First-principles data

[PBEsol, from the optical spectrum] monoclinic Ti4CNF4 in No. 10, wavelength: 633, thickness: 10: ω_p,intra = 3.46 eV
[r2SCAN, from the optical spectrum] MgB in P63/mmc: ω_p,intra = 5.27 eV
[r2SCAN, from the optical spectrum] rhombohedral Rh3ScSi7 in No. 167: ω_p,intra = 1.74 eV
[PBE+D3, from the optical spectrum] monoclinic NbZrI4 in No. 8, wavelength: 633, thickness: 10: ω_p,intra = 1.54 eV
[PBE, from the optical spectrum] cubic GaNiSi in No. 216, wavelength: 532, thickness: 10: ω_p,intra = 7.41 eV
[r2SCAN, from the optical spectrum] 1H-AlCaSi: ω_p,intra = 4.34 eV
[r2SCAN, from the optical spectrum] tetragonal Co2CaB2 in No. 139: ω_p,intra = 2.16 eV
[r2SCAN+rVV10, from the optical spectrum] hexagonal RuZr6Te2 in No. 189: ω_p,intra = 3.55 eV
[r2SCAN+rVV10, from the optical spectrum] trigonal AgSrI in No. 164: ω_p,intra = 2.60 eV
[r2SCAN, from the optical spectrum] orthorhombic Y3AsS2 in No. 71: ω_p,intra = 5.57 eV
[r2SCAN, from the optical spectrum] Li2AuIn in F-43m: ω_p,intra = 7.57 eV
[r2SCAN, from the optical spectrum] tetragonal AlBe2Ni2 in No. 139: ω_p,intra = 4.81 eV
[r2SCAN+rVV10, from the optical spectrum] cubic SbAs (antimony arsenide) in No. 225: ω_p,intra = 6.79 eV
[r2SCAN+D4, from the optical spectrum] tetragonal MoTiS in No. 129: ω_p,intra = 3.68 eV
[r2SCAN, from the optical spectrum] Zr3TlC in Pm-3m: ω_p,intra = 3.11 eV
[r2SCAN, from the optical spectrum] tetragonal Pb7Li9 in No. 123, wavelength: 633, thickness: 10: ω_p,intra = 7.09 eV
[r2SCAN, from the optical spectrum] tetragonal InPd2Ti2 in No. 127: ω_p,intra = 3.61 eV
[r2SCAN, from the optical spectrum] triclinic FeN4 (iron tetranitride) in No. 2: ω_p,intra = 1.76 eV
[r2SCAN, from the optical spectrum] GeSb in Fm-3m: ω_p,intra = 10.91 eV
[PBEsol, from the optical spectrum] B2 HgCa, wavelength: 633, thickness: 10: ω_p,intra = 6.41 eV
[r2SCAN, from the optical spectrum] hexagonal Lu3Si5 in No. 189: ω_p,intra = 3.77 eV
[r2SCAN, from the optical spectrum] Li2Mg2In in I4/m: ω_p,intra = 4.83 eV
[PBEsol, from the optical spectrum] trigonal GaZnLi in No. 156, wavelength: 300, thickness: 10: ω_p,intra = 8.51 eV
[r2SCAN+rVV10, from the optical spectrum] orthorhombic TlB2N2 in No. 26: ω_p,intra = 5.48 eV
[PBE, from the optical spectrum] 1T-lithium titanium disulfide, wavelength: 633, thickness: 10: ω_p,intra = 3.69 eV
[r2SCAN, from the optical spectrum] CuCoS4 in P21/c: ω_p,intra = 2.77 eV
[r2SCAN, from the optical spectrum] LuSi2 in Cmcm: ω_p,intra = 5.53 eV
[r2SCAN, from the optical spectrum] orthorhombic GaPtY in No. 62: ω_p,intra = 4.10 eV
[r2SCAN, from the optical spectrum] monoclinic YCa2O3 in No. 12: ω_p,intra = 4.66 eV
[r2SCAN+rVV10, from the optical spectrum] cubic BiPbNa2 in No. 225: ω_p,intra = 7.18 eV
[r2SCAN, from the optical spectrum] K2Cd3Tl in R-3m: ω_p,intra = 4.64 eV
[r2SCAN, from the optical spectrum] tetragonal Sn2Mg2Ba in No. 129: ω_p,intra = 4.18 eV